Relaxed structures from a DFT study of the reaction Cu(iPr-amd)* → Cu(CH3CH(CH2)NC(CH3)NCH(CH3)CH3)* + H* on Al-terminated θ-CuAl2(001) precovered with 5.5 C2H5 per nm²

They can include metastable forms and reference structures, such as a clean host or a free molecule. Learned potentials proposed many of the starting structures, and made any amorphous part.

A slab (Al80C20Cu30H50), relaxed in rev-vdW-DF2 with the first 60 atoms held:
180
Lattice="13.5152 0 0 0 13.5152 0 0 0 25" pbc="T T F"
Al 2.275 0.068 6
Al 5.474 0.428 6
Al 13.447 2.275 6
Al 3.131 2.635 6
Al 7.681 2.771 6
Al 10.88 3.131 6
Al 5.338 4.978 6
Al 8.537 5.338 6
Al 13.087 5.474 6
Al 2.771 5.834 6
Al 10.744 7.681 6
Al 0.428 8.041 6
Al 4.978 8.177 6
Al 8.177 8.537 6
Al 2.635 10.384 6
Al 5.834 10.744 6
Al 10.384 10.88 6
Al 0.068 11.24 6
Al 8.041 13.087 6
Al 11.24 13.447 6
Cu 0 0 7.218
Cu 9.461 1.352 7.218
Cu 5.406 2.703 7.218
Cu 1.352 4.055 7.218
Cu 10.812 5.406 7.218
Cu 6.758 6.758 7.218
Cu 2.703 8.109 7.218
Cu 12.164 9.461 7.218
Cu 8.109 10.812 7.218
Cu 4.055 12.164 7.218
Al 3.987 0.924 8.435
Al 7.186 1.284 8.435
Al 11.736 1.419 8.435
Al 1.419 1.779 8.435
Al 9.393 3.627 8.435
Al 12.591 3.987 8.435
Al 3.627 4.122 8.435
Al 6.826 4.482 8.435
Al 1.284 6.33 8.435
Al 4.482 6.69 8.435
Al 9.033 6.826 8.435
Al 12.232 7.186 8.435
Al 6.69 9.033 8.435
Al 9.889 9.393 8.435
Al 0.924 9.529 8.435
Al 4.122 9.889 8.435
Al 12.096 11.736 8.435
Al 1.779 12.096 8.435
Al 6.33 12.232 8.435
Al 9.529 12.591 8.435
Cu 0 0 9.653
Cu 9.461 1.352 9.653
Cu 5.406 2.703 9.653
Cu 1.352 4.055 9.653
Cu 10.812 5.406 9.653
Cu 6.758 6.758 9.653
Cu 2.703 8.109 9.653
Cu 12.164 9.461 9.653
Cu 8.109 10.812 9.653
Cu 4.055 12.164 9.653
Al 3.123 2.545 10.725
Al 7.964 13.081 10.746
Al 11.207 13.366 10.713
Al 13.442 2.273 10.779
Al 10.858 3.156 10.843
Al 5.311 4.987 10.757
Al 8.539 5.302 10.843
Al 13.101 5.538 10.849
Al 2.746 5.861 10.819
Al 10.782 7.678 10.79
Al 5.012 8.296 10.82
Al 8.191 8.568 10.802
Al 2.72 10.363 10.844
Al 0.156 11.212 10.756
Al 5.405 0.404 10.889
Al 7.688 2.792 10.867
Al 0.417 8.034 10.884
Al 10.348 10.808 10.89
Al 2.313 13.503 10.888
Al 5.843 10.807 11.052
Cu 9.471 1.446 12.128
Cu 5.442 2.647 12.076
Cu 1.418 4.098 12.109
Cu 6.824 6.831 12.113
Cu 2.689 8.082 12.132
Cu 0.107 13.487 12.083
Cu 10.847 5.375 12.168
Cu 12.146 9.467 12.168
Cu 8.093 10.803 12.23
Cu 4.069 12.194 12.277
Al 7.163 0.995 12.939
Al 9.177 7.053 12.906
Al 11.821 1.295 12.991
Al 1.677 1.75 12.952
Al 12.72 3.844 12.983
Al 3.733 4.04 13.006
Al 4.579 6.605 12.953
Al 0.929 9.765 12.993
Al 12.07 11.841 12.964
Al 9.553 12.682 12.991
Al 6.79 4.508 13.068
Al 11.781 7.408 13.46
Al 3.543 10.084 13.457
Al 4.261 0.938 13.558
Al 10.182 3.361 13.646
Al 2.003 6.083 13.562
Al 7.333 8.85 13.594
Al 10.067 9.878 13.647
Al 6.252 12.014 13.646
Al 1.83 12.397 13.575
C 7.21 4.173 14.989
H 7.319 3.079 15.113
H 4.232 8.308 15.058
H 8.186 4.606 15.247
H 12.649 5.912 15.299
C 4.026 9.377 15.255
C 11.953 6.764 15.355
C 4.489 1.278 15.538
H 3.305 3.136 15.527
C 1.659 6.116 15.537
H 10.964 6.302 15.524
H 8.294 6.553 15.544
H 12.912 11.974 15.463
H 9.277 12.48 15.519
C 1.435 12.75 15.528
H 1.138 0.295 15.609
C 7.21 8.456 15.579
H 4.978 9.811 15.575
C 10.223 10.477 15.598
H 5.504 1.694 15.673
C 10.215 3.195 15.664
H 1.095 7.038 15.738
H 6.209 8.028 15.743
C 6.595 12.044 15.654
H 6.927 13.097 15.726
H 5.178 4.216 15.783
H 0.968 5.281 15.752
H 7.515 11.45 15.77
H 11.023 12.52 15.775
H 11.691 1.577 15.875
H 5.992 5.782 15.851
H 9.347 2.58 15.956
H 12.387 3.2 16.015
C 6.148 4.697 15.958
H 11.189 10.081 15.95
C 10.115 11.949 16.012
H 4.474 0.325 16.081
C 3.448 2.224 16.138
H 10.046 4.196 16.099
C 8.259 7.486 16.129
H 9.272 7.908 16.11
H 2.026 9.04 16.079
H 7.233 9.399 16.147
H 9.449 9.905 16.133
H 0.57 10.806 16.078
C 0.311 11.875 16.079
H 2.353 12.64 16.131
H 2.458 1.75 16.21
H 3.656 6.742 16.232
C 11.495 2.596 16.256
H 13.077 8.431 16.276
C 2.987 9.492 16.37
H 3.307 5.03 16.478
C 2.858 6.03 16.486
C 12.309 7.681 16.529
H 2.79 10.539 16.636
H 4.592 11.915 16.596
C 5.653 11.747 16.83
H 11.429 8.237 16.879
H 6.428 4.506 17.009
H 0.022 12.15 17.109
H 9.937 12.054 17.097
H 3.727 2.563 17.151
H 8.037 7.198 17.172
H 5.74 10.706 17.173
H 3.324 8.98 17.288
H 11.435 2.522 17.356
H 12.69 7.106 17.389
H 2.553 6.242 17.525
H 5.897 12.385 17.695
